DFT results

Cd3Sn2Se2Te3 in C2/m | r²SCAN | DOS near E_F (about ±0.2 eV): 0.109 states/eV per atom
PbTe in F-43m, in the HgTe lattice | GGA-PBEsol | DOS near E_F (about ±0.2 eV): 0.294 states/eV per atom | mean Fermi velocity ⟨v_F⟩: 5.219 10⁵ m/s | C11: 51.86 GPa | C12: 91.30 GPa | C44: -50.24 GPa